Computed values

| crystal | space group | case | functional | remark | result |
|---|---|---|---|---|---|
| (Ca, Zr) co-substituted perovskite SrTiO3 (6 Ca on Sr sites and 6 Zr on Ti sites per 8 formula units) | - | P1, one SQS, σ_ij = 0, pseudocubic frame with a ≤ b ≤ c | r2SCAN+rVV10 | not checked against measurements; the perovskite cell's tilts and polarity may come from its cation order; omits the quantum motion that keeps real SrTiO3 non-polar; includes local shifts around the defects | avg. Ti polar shift ∥ a 0.045 Å; avg. Ti polar shift ∥ b 0.035 Å; avg. Ti polar shift ∥ c 0.135 Å |
| substrate-free HfO2 film with a thickness of 6 cation layers, cut parallel to the (001) plane of the polar Pca21 crystal | - | Ce-doped in the outermost cation plane of the negative polar face, 1 Hf replaced per 1×2 cell of 52 Å², 2 H⁺ per cell added to that face and 2 OH⁻ to the positive face, polar axis c | r2SCAN+rVV10 | not checked against measurements | layer-resolved mean bond-vector change on doping, cation layer 1 from the positive polar surface 0.00 Å; layer-resolved mean bond-vector change on doping, cation layer 2 from the positive polar surface 0.01 Å; layer-resolved mean bond-vector change on doping, cation layer 3 from the positive polar surface 0.02 Å; layer-resolved mean bond-vector change on doping, cation layer 4 from the positive polar surface 0.04 Å; layer-resolved mean bond-vector change on doping, cation layer 5 from the positive polar surface 0.20 Å; layer-resolved mean bond-vector change on doping, cation layer 6 from the positive polar surface 0.34 Å |
| copper | Fm-3m, cubic | decohesion at a (111) layer of tin atoms substituting for copper, 1 Sn per primitive in-plane unit cell (planar density 18.09 × 10¹⁴ cm⁻²), electrically neutral cell, fracture plane between layers originally 2.06 Å apart | r2SCAN | - | energy per unit area to pull the two half-crystals rigidly apart by 2.2 Å 1.083 J m⁻²; unrelaxed W_sep at large separation 1.294 J m⁻² |
| the reaction MoOCl4* → MoOCl3* + Cl* on Si-terminated tetragonal MoSi2(112) precovered with 3.2 N(CH3)2 per nm² | - | 1.24 nm² cell | optB88-vdW//rev-vdW-DF2 | the same calculation in rev-vdW-DF2 missed its lab check on clean surfaces' barriers; the barrier may be too high, as the path starts above the reactants' lowest state; the surface itself rearranges | E_TS − E_IS, with the adsorbed reactant as initial state 0.36 eV; apparent activation energy relative to the gas-phase reactant -2.42 eV; transition-state destabilization relative to the clean surface, both energies referenced to the gas (positive = less stable) 0.36 eV |
| amorphous In-Ga-Zn-O (In:Ga:Zn = 1:2:1) | - | O atom (bonded to 1 In, 1 Ga and 1 Zn at 1.79 to 2.14 Å), quenched sample no. 6, free of defects | LAK on r2SCAN geometries | such values missed their lab check; a learned potential made the glass | NQCC C_Q for ¹⁷O 5.56 MHz |
| hexagonal lanthanum sesquioxide | - | defect pair of silicon replacing lanthanum and an oxygen vacancy, charge +2, at a 6-fold site of O, C1 but nearly Cs symmetry, local vibrational mode: the 4th highest of 4 | r2SCAN | - | KE(defect Si)/KE(mode) 0.34; mode kinetic energy fraction on O at 1.66 Å from the defect's Si 0.21; kinetic energy distribution (KED) fraction for the more strongly contributing of 2 O atoms located 1.65 Å from the defect Si 0.16; mode kinetic energy fraction on O at 1.68 Å from the defect's Si 0.14; mode kinetic energy fraction on O at 1.65 Å from the defect Si atom (lower value of 2 such neighbors) 0.14; angle between the c axis and the displacement of the defect Si atom 8 ° |
| amorphous In-Ga oxide (In:Ga = 1:2) | - | Ga atom (bonded to 5 O; 2.62 Å from the defect) at an O vacancy with one H 3.6 Å away (charge -1; as H on metal; the missing O was bonded to 1 In and 2 Ga; the metals nearest to the vacant site are In at 1.5 Å, Ga at 1.7 Å, In at 2.5 Å, Ga at 3.0 Å and Ga at 3.3 Å) | HSE06 on r2SCAN geometries | such values missed their lab check; a learned potential made the glass; metals trap two of the electrons, and in HSE06 such forms are almost never as stable as charge +1; the sign means little, as η is near 1 | ⁷¹Ga C_Q 23.2 MHz |
| amorphous Si40O70 cell representing SiOₓ at x = 1.75 | - | reaction Si-Si + NH3 → Si-NH2 + H-Si of one molecule with one Si-Si bond, at one 2.37 Å Si–Si bond selected for a low-lying TS, attacked centre linked to 2 O and 2 Si, leaving centre to 3 O and 1 Si with its back bonds at 103°, 112° and 117° to that bond | r2SCAN+rVV10 | this method missed its lab check on reaction energies; the glass is a bond-switching model; other bonds change too | Gibbs energy of reaction Δ_rG (25 °C, all partial pressures 1 bar) 0.29 eV; Gibbs energy of reaction Δ_rG (400 °C, all partial pressures 1 bar) 0.96 eV; Gibbs energy of reaction Δ_rG (900 °C, all partial pressures 1 bar) 1.81 eV |
| the reaction Mo(C6H6)2* + O* → Mo(cyclo[CCHCHCHCHCH])(C6H6)* + OH* on Mo(321) precovered with 10.8 O per nm² | - | 1.67 nm² cell | RPBE//rev-vdW-DF2 | includes a transfer of charge that depends on the cell, and is probably overstated; an adsorbed state may be short-lived; it may split as it lands; the barrier may be too high, as the path starts above the reactants' lowest state | barrier height from the separately adsorbed reactants 3.79 eV |
| interstitial H in amorphous SnO2 | - | charge -1, with H bonded to Sn at 1.72 Å, Sn at 2.00 Å, and 2.21 Å from the nearest O | r2SCAN | a learned potential made the glass; this method's wavenumbers just missed their lab check | highest harmonic vibrational frequency of H 1972 cm-1; Bader charge of the hydrogen atom -0.41 e |
| In-Ga-O in the amorphous phase (In:Ga at. ratio 3:1) | - | O atom (of a hydroxyl; neighbours In at 2.18 Å (which has 6 O), In at 2.20 Å (6 O), In at 2.24 Å (6 O); H at 1.022 Å; 1.02 Å from the defect) at interstitial H (charge +1; as a hydroxyl; nearest metals In at 2.4 Å, In at 2.4 Å, In at 2.8 Å, In at 2.9 Å and In at 2.9 Å) | r2SCAN with a full core hole | such values missed their lab check; a learned potential made the glass | O K-edge absorption onset shift relative to the same atom without the defect 1.31 eV; O K-edge absorption centroid shift relative to the same atom without the defect 1.50 eV |
| a regular O atom near the interface of GeO2 on Ge(001) | - | 0.6 Å into the amorphous GeO2 from interface 1, total charge +1, reaction: H in a bond of the channel → H on the interface's O | HISS | one path at one site in one model; an end point may not be fully relaxed; more than one step, with one saddle converged; not checked against measurements | back-reaction barrier, E_b,rev 2.33 eV |
| Si2H6* → SiH3SiH2* + H* on Si-terminated C54-TiSi2(111) with preadsorbed CH3 at 10.3 nm⁻² | - | slab cell with a surface area of 1.36 nm² | harmonic transition-state theory on optB88-vdW//rev-vdW-DF2 | the same calculation in rev-vdW-DF2 missed its lab check on clean surfaces' barriers; the layer has a lower arrangement that the search missed; the surface itself rearranges; counts from the reactant's rearranged layer; may include a further rebuilding of the surface; the barrier may be too low, as DFT didn't follow the whole path | log10 of the reactive sticking coefficient at 300 °C, neglecting site blocking by the layer -19.2 |
| α-cristobalite SiO2(101) with a single-silanol density of 4.9 nm⁻² | - | band of the Si-O stretch of OH bonded to Hf and Si (one mode per cell) at the reacting site after the step O-HfCl3* + H2O2 → O-HfCl2(OOH)* + HCl (earlier: HfCl4 binds at O-H and loses Cl as HCl), 1.6 nm² per periodic cell | PBEsol | not checked against measurements; the product may have lower forms; less sure, as it couples to atoms that were held | infrared intensity I_⊥ (per cell, field perpendicular to the surface plane) 30 km/mol |
| W diffusion along the coincidence-site-lattice interface between Mo(110) and Ti-terminated TiN(111) | - | 14:13 heterointerface supercell, azimuthal angle 0.8°, misfit strain of 0.2% and -2.7% accommodated in TiN | r2SCAN | this method missed its lab check; an idealized interface | relative energy of substitutional W, referenced to the most stable W state there 0.00 eV; E(W_Mo + V_Mo pair) − E(most stable W state there) 2.96 eV |
| F⁻-assisted Si–O hydrolysis step in the aqueous etching of SiO2 (modeled by the Si(OSiH3)3-OH cluster) | - | 3 additional explicit water molecules, 1 M etchant, associative mechanism | LC-ωPBE-D3(BJ)/SMD//B3LYP-D4 | this method missed its lab check | ΔG‡(25 °C, largest rise from reactants or any earlier minimum) 72.3 kJ/mol; log10 of the pseudo-first-order Eyring rate constant per bond in s⁻¹ at 25 °C and 1 mol/L etchant 0.1 |
| zircon-type ZrSiO4 | - | defect pair of an oxygen vacancy and a zirconium vacancy, charge 0, atom: O with 1 O at 1.49 Å and 1 Si at 1.70 Å, 1.9 Å from the defect | PBEsol ΔSCF on r2SCAN geometries | such values missed their lab check; less sure, as charge may have moved towards the hole | O 1s binding energy shift with respect to the pristine bulk 1.73 eV |
| atomic N adsorbed on bare Si(111), with adatoms and rest atoms (2×2) | - | at an adsorbate coverage of 0.65 per square nanometre | r2SCAN+rVV10 in VASP | this method missed its lab check | adsorption energy E_ads (negative = exothermic) -5.17 eV; adsorption energy per half N2 molecule consumed, free N2 as reference -0.39 eV |
| bond cleavage in CH3OH* to yield CH2OH* and H* on Rh(111) with an acetylacetonate adlayer of 1.9 ligands nm⁻² | - | 1.57 nm² cell, acac: acetylacetonate | r2SCAN+rVV10//rev-vdW-DF2 | the same calculation in rev-vdW-DF2 missed its lab check on clean surfaces' barriers; the barrier may be too high, as the path starts above the reactants' lowest state; any barrier to entering the layer is left out; the slab's lower magnetic state isn't used | apparent activation energy relative to the gas-phase reactant -0.30 eV |
| boron nitride | F-43m, cubic | copper replacing boron, total magnetic moment 2 μB for q = 0 and 1 μB for q = -1, metastable configuration at q = 0 | HISS | this method missed its lab check | transition level ε(0/-) measured from the VBM 2.06 eV; transition level ε(0/-) measured down from the CBM 4.60 eV |
| aqueous oxidation of the Si-Si bond of SiH2-SiH2 in the ring SiH2(SiH2)5 (a cluster model of amorphous silicon) by H2O2 | - | microsolvated by 3 additional H2O, c(etchant) = 1 mol/L, oxidation in multiple steps | LC-ωPBE-D3(BJ)/SMD//B3LYP-D4 | this method missed its lab check; the change with temperature is unreliable | log10 of the pseudo-first-order Eyring rate constant per bond in s⁻¹ at 80 °C and 1 mol/L etchant -10.9 |
| Ta2C | P-3m1 | F trapped at a vacancy of Ta, F next to 3 Ta, including the vacancy's formation, F taken from F2 gas, removed Ta referred to the pure element | r2SCAN | not checked against measurements | dissolution energy neglecting zero-point vibrations 1.56 eV; dissolution energy including zero-point vibrational energy 1.59 eV |
| amorphous phase of AlN | - | reaction Al-N + CH3OH → Al-OCH3 + H-N of one molecule with one Al-N bond, at one 1.9 Å bond picked for a low transition state, with the attacked Al bonded to 4 N, and the leaving N to 5 Al at angles of 85°, 96°, 104° and 133° to the bond | r2SCAN+rVV10 | not checked against measurements; a learned potential made the glass; other bonds change too; the search is unsure in glasses with a metal | energy of the pre-reaction complex relative to the gas-phase molecule and the bare glass 2.71 eV |
| single Hf atom on freestanding monolayer 1H-MoS2 with a top-and-bottom S pair both substituted by O | - | - | RPBE on r2SCAN+rVV10 geometries | the same calculation in r2SCAN+rVV10 missed its lab check; the atom pulls one of the sheet's from its place | depth of the deepest binding site below the free-atom energy (positive if bound) 4.38 eV; transition-state energy relative to the isolated atom, for passage through the sheet -0.75 eV; energy at the most stable site relative to an adatom on the pristine sheet -2.44 eV; energy relative to an adatom on the pristine sheet at the transition state for passing through 1.19 eV |
| outward diffusion of B at the Si-terminated MnP-type RhSi(011) surface | - | axes b < a < c, 1.3 B atoms/nm², from its most stable site up to 2.15 Å deep to that on the surface | rev-vdW-DF2 + harmonic transition-state theory | not checked against measurements; metastable, as a structure with a displaced host atom lies lower | common logarithm of the first-order rate constant (s⁻¹) at 200 °C 5.4; common logarithm of the first-order rate constant (s⁻¹) at 300 °C 6.7; common logarithm of the first-order rate constant (s⁻¹) at 400 °C 7.6 |
| zb-ZnO with 8.33% Se on the anion sublattice | - | Zn48O44Se4 supercell, cell shape and volume relaxed to zero stress | r2SCAN+rVV10 | - | Q_Bader(Zn), mean 1.25 e; Q_Bader(O), mean -1.28 e; Q_Bader(Se), mean -0.87 e |
| clean Ir(111) single-crystal surface | - | ordered monolayer of the sulfonic acid C12H26O3S (R-SO3H → RSO3* + ½ H2, R = dodecyl), areal density 3.93 nm⁻², 1-molecule supercell | r2SCAN+rVV10 on rev-vdW-DF2 geometries | not checked against measurements | Φ_bare 5.63 eV |
| CH2CHCH2 on Ni-terminated δ-Ni2Si(100) (b < a < c setting) with 1.9 Cl nm⁻² preadsorbed | - | slab cell with a surface area of 1.05 nm² | r2SCAN+rVV10//rev-vdW-DF2 | the same calculation in rev-vdW-DF2 missed its lab check on clean surfaces | formation energy (reference species: CH4(g), H2(g)) 2.24 eV; adsorption energy difference from the bare surface (positive if weaker) 0.07 eV |
| tetragonal strontium titanium trioxide | I4/mcm, tetragonal | palladium replacing titanium, charge -1, spin 1/2, about C1 symmetry, nucleus: Sr with 12 O at 2.56 to 2.90 Å, 3.39 Å from the atom with the most spin | r2SCAN on HSE06 geometries | some of the distortion may be the host's own | Voronoi spin population of the atom -0.001 electrons |
| wurtzite gallium mononitride | P6_3mc, hexagonal | defect pair of lithium replacing gallium and an interstitial fluorine atom, overall spin moment 0 μB when the defect charge is +1, 1 μB when it is 0 | DD-r2SCAN | the same atoms are lower as another defect; the spin is unsure; may be a broken-symmetry spin state; from an extrapolated curve; such barriers missed their lab check, and real ones can be far lower | classical activation energy for hole capture at charge 0, from the CC diagram 0.01 eV; Marcus hole-capture barrier, q = 0 0.01 eV |
| rutile titanium(IV) oxide | - | technetium replacing titanium, overall spin moment 3 μB when the defect charge is 0, 2 μB when it is -1 | HISS | a lower electronic state was found; depends on the cell's size; the host also self-traps holes; such barriers missed their lab check, and real ones can be far lower | classical activation energy for hole capture at charge -1, from the CC diagram 1.76 eV; Marcus hole-capture barrier, q = -1 1.78 eV |
| monoclinic gallium sesquioxide | - | defect pair of iron replacing gallium and lithium replacing gallium, charge -2, spin 5/2, on the Ga site with 6 O at a mean 2.00 Å and the Ga site with 6 O at a mean 2.00 Å, about C1 symmetry, nucleus: Li with 6 O at 1.98 to 2.28 Å, part of the defect, 2.96 Å from the atom with the most spin | PBEsol on HSE06 geometries | - | isotropic hyperfine constant a(⁷Li) 0.54 MHz; axial component b of the ⁷Li hyperfine tensor (A∥ = A_iso + 2b) 1.06 MHz; quadrupole coupling constant χ(⁷Li) 0.07 MHz; Voronoi spin population of the atom 0.004 electrons |